First-principles data

| compound | system | functional | remark | Pd 3d5/2 binding energy (referenced to the Fermi level, calibrated to one measured line) [eV] | Pd 3d5/2 relative binding energy (substrate line set to zero) [eV] | Pd 3d5/2 initial-state shift vs. the substrate line [eV] | final-state component of the Pd 3d5/2 CLS (referenced to the substrate line) [eV] |
|---|---|---|---|---|---|---|---|
| pristine Pd(111) | surface Pd atom (bonded to 9 Pd, and to Ru of the adsorbate; 0.1 Å above the adsorbate-free surface's top heavy atom; one of 2 alike) beside intact adsorbed Ru(EtCp)2, coverage 0.95 per nm² | r2SCAN ΔSCF on r2SCAN+rVV10 geometries | its lab check passed, but had no case like this; partly dissociated, with a bond stretched by over 18% | 335.14 | 0.05 | -0.17 | 0.22 |